First-principles data

compound	symmetry	case	theory	result
Zr2Cr2C3Si	P3m1	at the lattice parameters of Cr2Nb2C3Si	DFT-LDA	mean distance to the nearest neighbour 2.122 Å; mean distance from the Zr site to its first shell of neighbours 2.189 Å
CrMo5N6	C2/m	-	GGA-PBEsol	lattice constant a 14.60 Å; lattice constant b 2.812 Å; lattice constant c 5.559 Å; density 8.962 g/cm³; mean distance to the nearest neighbour 2.107 Å; β of the conventional cell 90.00 °
ZrSi2O6	C222	-	PBE0@PBE	computed band gap 7.5 eV
Zn4MgS5	R3m	(0001) plane strained biaxially by +1.5%	r²SCAN	volume 21 Å³/atom
WMoB	P3m1	-	PET-OMat-S (machine-learned potential)	formation energy -0.2 eV/atom
SnCuAg2	Pmn2_1	(100) plane strained biaxially by -1.6%	GGA-PBEsol	longest distance from Cu to its first shell of neighbours 2.897 Å; strain normal to the (100) plane 1.816 %
Si3CO8	C2/m	-	HSE06@PBE	computed band gap 5.3 eV
CrCuAsI	R3m	-	PET-OMat-S (machine-learned potential)	bulk modulus 51 GPa
ZrSc2As2Se2	Pmmm	(010) plane strained biaxially by +3%	GGA-PBEsol	density of states within about 0.2 eV of the Fermi level 0.437 states/eV per atom; energy relative to the unstrained cell 25.84 meV/atom; mean in-plane stress, positive in tension 5.891 GPa
Os2AuZn4Ga	R-3m	-	PET-OMAD-S (machine-learned potential)	volume 14 Å³/atom
Cd3ZnO4	P-43m	uniaxial [001] strain of +2.25%	PW91	energy relative to the unstrained cell 0.778 meV/atom; uniaxial stress, positive in tension 0.771 GPa
AlScLa2O6	R-3	-	SevenNet-0+D3(BJ) (machine-learned potential)	volume 12 Å³/atom